According to r2SCAN+rVV10, CaPbO3 in Pnma has a computed Eg^dir of 1.246 eV.

At the HSE06+D3 level, a 2D form of orthorhombic MoSeTe in Pnnm (1 layer) shows a computed Eg^dir of 1.838 eV.